DFT results

Crystal & Symmetry & Method & Remark & Magnetic moment [μB/atom] & lab value \\
\hline
orthorhombic Sn$_2$Rh$_2$Pr$_3$ & Pbcm, #57 & r²SCAN & 4f moments left out & 0.00 & - \\
tetragonal Ca$_8$As$_5$Br & I-4, #82 & r²SCAN & - & 0.00 & - \\
monoclinic Fe$_2$Gd$_2$CP$_2$ & C2/m, #12 & r²SCAN & - & 0.00 & - \\
Ti4Al3 & P6/mmm & r²SCAN+rVV10 & - & 0.00 & - \\
orthorhombic Hf$_2$LuN & Cmmm, #65 & r²SCAN & - & 0.00 & - \\
InAlO3 & P63/mmc & r²SCAN & - & 0.00 & - \\
cubic TiMg$_6$O$_8$ & Fm-3m, #225 & r²SCAN & - & 0.00 & - \\
B2 TiRu & Pm-3m & r²SCAN & - & 0.00 & - \\
perovskite potassium magnesium hydride & - & r²SCAN & - & 0.00 & - \\
MnP-type NiSi & Pnma & r²SCAN & - & 0.00 & - \\
orthorhombic InAsSe & Pbam, #55 & r²SCAN & - & 0.00 & - \\
tetragonal Zr$_4$YN$_4$ & I4/m, #87 & r²SCAN & - & 0.00 & - \\
CsLu2Cu3Se5 & Cmcm & r²SCAN+rVV10 & - & 0.00 & - \\
spinel MgY$_2$S$_4$ & - & r²SCAN & - & 0.00 & - \\
monoclinic ordered Ta$_{0.5}$Nb$_{0.5}$O$_2$ & P2$_1$, #4 & r²SCAN & - & 0.00 & - \\
Zr2Mo2C3 & C2/m & r²SCAN & - & 0.00 & - \\
orthorhombic Ba$_5$B$_3$O$_9$I & C222$_1$, #20 & PBE0 & - & 0.00 & - \\
tetragonal GaOF & P4$_1$2$_1$2, #92 & r²SCAN & - & 0.00 & - \\
cubic Cu$_3$BaS$_3$ & Pm-3n, #223 & r²SCAN+rVV10 & - & 0.00 & - \\
monoclinic ZnCu$_2$SiSe$_2$S$_2$ & C2, #5 & r²SCAN & - & 0.00 & - \\
tetragonal SnTi$_2$O$_6$ & P4$_2$/mnm, #136 & r²SCAN & - & 0.00 & - \\
B2 iron rhodium & - & r²SCAN & - & 2.21 & saturation moment per atom 1.85 μB (CsCl-type, polycrystal, 52.0 at.% Rh; high-temperature ferromagnetic phase, extrapolated to 0 K, magnetization) \\
fluorite-type gadolinium dihydride & - & r²SCAN & - & 0.00 & - \\
tetragonal SnRb$_2$Te$_5$ & I4/mcm, #140 & r²SCAN+rVV10 & - & 0.00 & - \\